formula  space group  functional  result
MnIn$_{3}$Al$_{8}$Sb$_{12}$ (manganese indium aluminum antimonide)  P1, No. 1  r2SCAN+rVV10  highest magnetic moment on any atom 4.18 μ_B; volume magnetization μ$_{0M}$ 0.06 T; magnitude of the spin polarization at the Fermi level 83 %; lowest energy among non-FM spin configurations, referenced to FM 7 meV per magnetic atom
intermetallic MnNi$_{5}$  C2/m, No. 12  r2SCAN  formation energy per atom -0.09 eV/atom
beta-NaFeO2-type MgSiN$_{2}$  -  HSE06 with spin-orbit coupling where it matters, over all directions  average electron effective mass 0.38 m₀
intermetallic PdAu$_{7}$  Fm-3m, No. 225  r2SCAN+rVV10  density 18.27 g/cm^3; signed distance to the hull of all other phases (positive above) 0 meV/atom; crystal binding energy relative to isolated atoms 3.94 eV/atom; electronic density of states at the Fermi level N(E$_{F}$) 0.28 per eV per atom